{"compound": "am-InGaZnO4", "system": "H atom (neighbours Zn at 1.90 Å (which has 4 O), In at 1.91 Å (4 O); nearest O at 2.70 and 2.75 Å) at an O vacancy holding one H (charge +1; as H on metal; the missing O was bonded to 1 In, 2 Ga and 1 Zn; nearest metals Zn at 2.0 Å, Ga at 2.2 Å, In at 2.3 Å, Zn at 3.3 Å and Ga at 3.4 Å)", "method": "r2SCAN meta-GGA", "remark": "such values missed their lab check, which had only other elements; a learned potential made the glass; includes a lasting rearrangement of the glass", "quadrupole coupling C_Q of ²H [MHz]": 0.046, "field-gradient asymmetry η": 0.10}
{"compound": "amorphous InGaZnO_x (In/Ga/Zn molar ratio 2/1/1)", "system": "H atom (of a hydroxyl; nearest O at 0.997 and 1.73 Å; its O has Zn at 2.06 Å (which has 5 O), Ga at 2.08 Å (5 O), In at 2.12 Å (6 O)) at interstitial H (charge +1; as a hydroxyl; nearest metals Zn at 2.5 Å, Ga at 2.5 Å, In at 2.6 Å, Ga at 2.7 Å and In at 2.8 Å)", "method": "HSE06 on r2SCAN geometries", "remark": "such values missed their lab check, which had only other elements; a learned potential made the glass", "quadrupole coupling C_Q of ²H [MHz]": 0.200, "field-gradient asymmetry η": 0.02}
{"compound": "amorphous InGaZnO_x (In/Ga/Zn molar ratio 4/2/3)", "system": "H atom (neighbours Ga at 1.73 Å (which has 4 O), In at 1.97 Å (5 O); nearest O at 2.65 and 2.66 Å) at an O vacancy holding one H (charge +1; as H on metal; the missing O was bonded to 2 In and 1 Ga; nearest metals Ga at 1.7 Å, In at 2.2 Å, In at 2.3 Å, Zn at 2.7 Å and Zn at 3.5 Å)", "method": "HSE06 on r2SCAN geometries", "remark": "such values missed their lab check, which had only other elements; a learned potential made the glass", "quadrupole coupling C_Q of ²H [MHz]": 0.057, "field-gradient asymmetry η": 0.34}
{"compound": "am-In2O3", "system": "H atom (of a hydroxyl; nearest O at 0.997 and 1.66 Å; its O has In at 2.13 Å (which has 6 O), In at 2.29 Å (6 O), In at 2.36 Å (6 O)) at interstitial H (charge -1; as a hydroxyl; nearest metals In at 2.6 Å, In at 2.7 Å, In at 2.8 Å, In at 2.9 Å and In at 2.9 Å)", "method": "HSE06 on r2SCAN geometries", "remark": "such values missed their lab check, which had only other elements; a learned potential made the glass; it may ionize in a larger cell; metals trap two of the electrons, and in HSE06 such forms are almost never as stable as charge +1; includes a lasting rearrangement of the glass", "quadrupole coupling C_Q of ²H [MHz]": 0.204, "field-gradient asymmetry η": 0.05}
{"compound": "amorphous In-Ga-Zn oxide (In:Ga:Zn = 1:4:1)", "system": "H atom (of a hydroxyl; nearest O at 0.970 and 2.44 Å; its O has Ga at 1.94 Å (which has 4 O), Zn at 2.04 Å (4 O)) at interstitial H (charge +1; as a hydroxyl; nearest metals Ga at 2.5 Å, Zn at 2.5 Å, In at 3.0 Å, Ga at 3.4 Å and In at 3.4 Å)", "method": "r2SCAN meta-GGA", "remark": "such values missed their lab check, which had only other elements; a learned potential made the glass", "quadrupole coupling C_Q of ²H [MHz]": 0.289, "field-gradient asymmetry η": 0.03}
{"compound": "amorphous InGaZnO_x (In/Ga/Zn molar ratio 1/1/2)", "system": "H atom (of a hydroxyl; nearest O at 0.971 and 2.15 Å; its O has Zn at 2.03 Å (which has 4 O), Zn at 2.17 Å (3 O), In at 2.22 Å (6 O)) at interstitial H (charge -1; as a hydroxyl; nearest metals Zn at 2.3 Å, Zn at 2.4 Å, In at 2.5 Å, Zn at 2.8 Å and Zn at 3.1 Å)", "method": "r2SCAN meta-GGA", "remark": "such values missed their lab check, which had only other elements; a learned potential made the glass; metals trap two of the electrons, and in HSE06 such forms are almost never as stable as charge +1", "quadrupole coupling C_Q of ²H [MHz]": 0.286, "field-gradient asymmetry η": 0.03}
{"compound": "amorphous In-Ga-Zn oxide (In:Ga:Zn = 3:1:1)", "system": "H atom (neighbours In at 1.75 Å (which has 4 O), Ga at 1.83 Å (4 O); nearest O at 2.38 and 2.44 Å) at an O vacancy holding two H (charge 0; as two H on metals; the missing O was bonded to 1 In and 3 Zn; nearest metals Zn at 1.9 Å, Zn at 2.1 Å, In at 2.1 Å, Zn at 2.8 Å and Zn at 3.3 Å)", "method": "HSE06 on r2SCAN geometries", "remark": "such values missed their lab check, which had only other elements; a learned potential made the glass", "quadrupole coupling C_Q of ²H [MHz]": 0.078, "field-gradient asymmetry η": 0.17}
{"compound": "amorphous In-Ga-Zn oxide (In:Ga:Zn = 4:1:1)", "system": "H atom (neighbours In at 1.95 Å (which has 5 O), In at 2.00 Å (5 O), In at 2.29 Å (4 O); nearest O at 2.83 and 2.87 Å) at an O vacancy holding two H (charge 0; as two H on metals; the missing O was bonded to 3 In and 1 Zn; nearest metals In at 2.1 Å, In at 2.1 Å, In at 2.1 Å, In at 3.3 Å and In at 3.8 Å)", "method": "LAK on r2SCAN geometries", "remark": "such values missed their lab check, which had only other elements; a learned potential made the glass; includes a lasting rearrangement of the glass", "quadrupole coupling C_Q of ²H [MHz]": 0.042, "field-gradient asymmetry η": 0.68}
{"compound": "amorphous InGaZnO_x (In/Ga/Zn molar ratio 2/1/2)", "system": "H atom (of a hydroxyl; nearest O at 1.001 and 1.61 Å; its O has Zn at 1.94 Å (which has 4 O), Ga at 2.14 Å (5 O), In at 2.25 Å (4 O)) at interstitial H (charge -1; as a hydroxyl; nearest metals Zn at 2.4 Å, Ga at 2.5 Å, Ga at 2.6 Å, In at 2.8 Å and Ga at 2.8 Å)", "method": "r2SCAN meta-GGA", "remark": "such values missed their lab check, which had only other elements; a learned potential made the glass; the structure isn't a minimum in HSE06; it may ionize in a larger cell; metals trap two of the electrons, and in HSE06 such forms are almost never as stable as charge +1; includes a lasting rearrangement of the glass", "quadrupole coupling C_Q of ²H [MHz]": 0.186, "field-gradient asymmetry η": 0.04}
{"compound": "amorphous ternary oxide containing gallium and zinc in a mole ratio of 2 to 1", "system": "H atom (neighbours Ga at 1.60 Å (which has 3 O), Zn at 1.80 Å (3 O); nearest O at 2.75 and 2.75 Å) at interstitial H (charge -1; as H on metal; nearest metals Ga at 1.6 Å, Zn at 1.8 Å, Ga at 2.9 Å, Ga at 3.2 Å and Zn at 3.2 Å)", "method": "HSE06 on r2SCAN geometries", "remark": "such values missed their lab check, which had only other elements; a learned potential made the glass; usually not the lowest form at this charge; includes a lasting rearrangement of the glass", "quadrupole coupling C_Q of ²H [MHz]": 0.066, "field-gradient asymmetry η": 0.50}
{"compound": "amorphous InGaZnO_x (In/Ga/Zn molar ratio 1/3/2)", "system": "H atom (neighbours Ga at 1.71 Å (which has 4 O), Zn at 1.72 Å (3 O); nearest O at 2.65 and 2.73 Å) at an O vacancy holding one H (charge +1; as H on metal; the missing O was bonded to 1 In, 1 Ga and 1 Zn; nearest metals Zn at 1.7 Å, Ga at 2.0 Å, In at 2.6 Å, Ga at 3.1 Å and Ga at 3.2 Å)", "method": "HSE06 on r2SCAN geometries", "remark": "such values missed their lab check, which had only other elements; a learned potential made the glass", "quadrupole coupling C_Q of ²H [MHz]": 0.069, "field-gradient asymmetry η": 0.31}
{"compound": "amorphous ternary oxide containing indium and zinc in a mole ratio of 5 to 1", "system": "H atom (of a hydroxyl; nearest O at 1.007 and 1.65 Å; its O has In at 2.24 Å (which has 6 O), In at 2.27 Å (6 O), In at 2.33 Å (6 O)) at interstitial H (charge +1; as a hydroxyl; nearest metals Zn at 2.2 Å, In at 2.5 Å, In at 2.5 Å, Zn at 2.7 Å and In at 2.8 Å)", "method": "r2SCAN meta-GGA", "remark": "such values missed their lab check, which had only other elements; a learned potential made the glass", "quadrupole coupling C_Q of ²H [MHz]": 0.176, "field-gradient asymmetry η": 0.12}
{"compound": "amorphous InGaZnO_x (In/Ga/Zn molar ratio 1/2/1)", "system": "H atom (neighbours Ga at 1.55 Å (which has 3 O); nearest O at 2.51 and 2.59 Å) at an O vacancy holding one H (charge -1; as H on metal; the missing O was bonded to 3 Ga; nearest metals In at 1.6 Å, Zn at 1.7 Å, In at 2.6 Å, Ga at 2.7 Å and Zn at 3.9 Å)", "method": "HSE06 on r2SCAN geometries", "remark": "such values missed their lab check, which had only other elements; a learned potential made the glass; metals trap two of the electrons, and in HSE06 such forms are almost never as stable as charge +1", "quadrupole coupling C_Q of ²H [MHz]": 0.080, "field-gradient asymmetry η": 0.02}
{"compound": "amorphous InGaZnO_x (In/Ga/Zn molar ratio 3/1/2)", "system": "H atom (neighbours Zn at 1.68 Å (which has 3 O), In at 1.83 Å (5 O); nearest O at 2.51 and 2.55 Å) at an O vacancy holding one H (charge -1; as H on metal; the missing O was bonded to 3 In and 1 Zn; nearest metals Zn at 1.7 Å, In at 2.1 Å, In at 2.4 Å, In at 2.5 Å and In at 3.5 Å)", "method": "LAK on r2SCAN geometries", "remark": "such values missed their lab check, which had only other elements; a learned potential made the glass; it may ionize in a larger cell; metals trap two of the electrons, and in HSE06 such forms are almost never as stable as charge +1", "quadrupole coupling C_Q of ²H [MHz]": 0.057, "field-gradient asymmetry η": 0.59}
{"compound": "amorphous ternary oxide containing indium and gallium in a mole ratio of 1 to 1", "system": "H atom (neighbours In at 1.95 Å (which has 6 O), In at 2.13 Å (5 O); nearest O at 2.51 and 2.93 Å) at an O vacancy holding two H (charge 0; as two H on metals; the missing O was bonded to 1 In and 2 Ga; nearest metals Ga at 1.9 Å, Ga at 2.0 Å, In at 2.2 Å, In at 3.2 Å and Ga at 3.2 Å)", "method": "HSE06 on r2SCAN geometries", "remark": "such values missed their lab check, which had only other elements; a learned potential made the glass", "quadrupole coupling C_Q of ²H [MHz]": 0.029, "field-gradient asymmetry η": 0.74}
{"compound": "amorphous ternary oxide containing indium and zinc in a mole ratio of 1 to 3", "system": "H atom (neighbours Zn at 1.63 Å (which has 3 O), Zn at 1.73 Å (3 O); nearest O at 2.50 and 2.60 Å) at interstitial H (charge -1; as H on metal; nearest metals Zn at 1.6 Å, Zn at 1.7 Å, Zn at 2.6 Å, Zn at 2.6 Å and Zn at 2.8 Å)", "method": "LAK on r2SCAN geometries", "remark": "such values missed their lab check, which had only other elements; a learned potential made the glass; usually not the lowest form at this charge; includes a lasting rearrangement of the glass", "quadrupole coupling C_Q of ²H [MHz]": 0.058, "field-gradient asymmetry η": 0.50}
{"compound": "amorphous InGaZnO_x (In/Ga/Zn molar ratio 1/3/6)", "system": "H atom (of a hydroxyl; nearest O at 0.970 and 2.22 Å; its O has Zn at 1.97 Å (which has 4 O), In at 2.15 Å (5 O)) at interstitial H (charge +1; as a hydroxyl; nearest metals Zn at 2.5 Å, In at 2.5 Å, Zn at 2.8 Å, In at 2.8 Å and Zn at 2.8 Å)", "method": "HSE06 on r2SCAN geometries", "remark": "such values missed their lab check, which had only other elements; a learned potential made the glass", "quadrupole coupling C_Q of ²H [MHz]": 0.285, "field-gradient asymmetry η": 0.08}